Simulation summary

| Crystal | Symmetry | Method | Result |
|---|---|---|---|
| Pt₃Pd₄Ni₂V | Pm | DFT (r2SCAN) | average volume per atom 14.1 Å^3/atom |
| lutetium tungstate (Lu₂W₃O₁₂) | R3̄c | DFT (r2SCAN) | average volume per atom 21.1 Å^3/atom |
| Cd₃HgLi₈Cl₁₆ | C2/m | hybrid DFT (HSE06) | theoretical minimum vertical gap between the valence and conduction bands 4.28 eV |
| Mn(IV) impurity center in a K₂GeF₆ host under 6 GPa of applied pressure | - | Our DFT code and PySCF (periodic CASCI) | ²E_g energy level 1.816 eV; ⁴T_2 Stokes shift 0.410 eV; emitted photon energy 1.816 eV |